TaHfV2N4 (space group Pmm2) by HSE06 hybrid DFT => calculated band gap 0.00 eV